Simulation summary

formula & case & functional & remark & result \\
\hline
amorphous SiO2 slab terminated with OH at an areal density of 4.1 nm⁻² & etch step (*O)SiF3 + HBr(g) → *OH + SiBrF3(g) (HBr breaking the last Si-O back bond; once the site has reacted with 2 HF), at the Si that starts bonded to F at 1.56, F at 1.57, F at 1.57 and O at 1.60 Å, whose 1.60 Å bond breaks, 1.45 nm² cell & HSE06-D3(BJ)//r²SCAN+rVV10 & one patch of a glass that a learned potential made; one site of one small amorphous model; the surface is metastable, as it has a lower form & calculated initial thin-slab band gap including surface states 7.52 eV; HOMO level of the slab before the etch step (E_vac = 0) -9.15 eV; lowest unoccupied level of the slab relative to the vacuum level before reaction -1.62 eV; calculated energy gap E_g of the thin slab with its surface states at the transition state 5.95 eV; calculated thin-slab band gap including surface states after the reaction step and removal of any gaseous product 7.34 eV; slab HOMO energy vs. vacuum after reaction, with any gas-phase product removed -8.91 eV \\
gas-phase reaction SiMe3(NC4H8) → SiMe3 + NC4H8 & NC4H8: pyrrolidino & r²SCAN-D4//PBE0-D3(BJ) & not checked against measurements & BDE_298 355.1 kJ mol⁻¹ \\
amorphous SiOCN network in which 11% of the atoms are hydrogen (simulation cell Si40O40N18C10H14) & one Xe atom, at one cell's lowest site, centred 3.18 Å from the nearest atom of the undisturbed glass, closest contact Xe to H 3.20 Å, at rest & r²SCAN+rVV10 & the glass is a bond-switching model & xenon partial charge from Bader analysis 0.03 e; largest atomic displacement u_max (glass atoms only) 0.02 Å; distortion energy of the glass matrix 0.00 eV \\
conversion of surface-bound WCl5 and AlH3Cl into surface-bound WHCl5 and AlH2Cl on W(110) & - & optB88-vdW//rev-vdW-DF2 & this method puts whole depositions too far uphill; a pose with a barely broken bond is lower & Δ_rE for separately adsorbed species 1.06 eV \\